When As on Ge's site next to interstitial H in rutile GeO2 (space group P42/mnm) (charge 0, C1 symmetry, atom: the defect's H, with 1 O as neighbours) is calculated with DFT (r2SCAN), the H...O separation to the closest acceptor toward which the O-H bond is directed is 1.91 Å, the donor–acceptor distance d(O···O) for the closest acceptor faced by O–H is 2.87 Å and the O-H···O angle to the nearest acceptor that the O-H bond points toward is 166 °.